Compound; Space group; Theory; Remark; Formation energy [eV/atom]; expt.
TlAlSb2; I-42d; HSE06 hybrid DFT; -; -0.10; -
ZnPb2Se2Te; P-3m1; PET-MAD-S 1.6 (machine-learned potential); -; -0.51; -
ZnP2; Pna21; r2SCAN meta-GGA; -; -0.33; ZnP2 (phase not stated): formation enthalpy -101.7 kJ/mol (298 K)
Hf2CdN; Cmcm; optB88-vdW; -; -1.12; -
Zn2ZrTiO6; R3; r2SCAN+rVV10; -; -2.77; -
Hf3MoRu2; P4/mmm; TM; -; -0.54; -
RbLi2PSe4; I-42m; DFT (PBEsol); -; -0.81; -
CdMg2O3; Immm; AM05; doubtful: it includes the strain energy of another functional's geometry; -2.03; -
TaB2; R-3m; r2SCAN+rVV10; -; -0.35; TaB2 (P6/mmm): formation enthalpy -209.2 kJ/mol (298 K)
ordered K2Si0.5Ge0.5Sb2; I222; DFT (PBEsol); -; -0.29; -
KCN; Pnma; DFT-LDA; doubtful: it includes the strain energy of another functional's geometry; -0.16; KCN (Fm-3m): formation enthalpy -28.3 kcal/mol (291 K)
Sc2TiRu3Si3; Amm2; LAK; -; -0.94; -
BaYSb; P4/nmm; WC; -; -0.89; -
Ti3WTa2; Amm2; rVV10; doubtful: it includes the strain energy of another functional's geometry; 0.05; -
Al2Ta3Si4; C2; r2SCAN meta-GGA; -; -0.41; -
Au4PtNi3; R-3m; MACE-MPA-0 (machine-learned potential); -; 0.14; -